First-principles data

We ran RPBE on rescaled PBEsol geometries on an unsupported (110) film with a thickness of 1 nm, made of CoAl (No. 221) ([1-10] transport, 5 ML slab, 300 K) (remark: not checked against measurements) and found that its G_ball/W (ΔE_F = -0.2 eV) is 7.79 G₀/nm, its G_ball/W (ΔE_F = -0.1 eV) is 7.72 G₀/nm, its G_ball/W (ΔE_F = +0.1 eV) is 5.81 G₀/nm and its G_ball/W (ΔE_F = +0.2 eV) is 7.65 G₀/nm.
When an unsupported (0001) film with a thickness of 1.71 nm, made of Ru (No. 194) ([1-100] transport, 8 ML slab, 300 K) is calculated with PBEsol + non-self-consistent spin-orbit coupling on rescaled r2SCAN geometries (remark: not checked against measurements), the G_ball/W (ΔE_F = -0.2 eV) is 34.4 G₀/nm, the G_ball/W (ΔE_F = -0.1 eV) is 33.6 G₀/nm, the G_ball/W (ΔE_F = +0.1 eV) is 33.3 G₀/nm and the G_ball/W (ΔE_F = +0.2 eV) is 34.0 G₀/nm.